SnAuSc (space group P6_3/mmc)
functional: DFT-LDA
near-Fermi-level density of states (DOS, window half-width ≈ 0.2 eV): 0.834 states/eV per atom